DFT results

At the r²SCAN level, Ca7SiN6 (Pbcn) shows a volume of 15.2 Å³ per atom.
At the r²SCAN level, Y4RhSb (C2/c) shows a volume of 27.7 Å³ per atom.